Computed values

tetragonal CHN, at 1.5 GPa | HISS | theoretical bandgap: 8.80 eV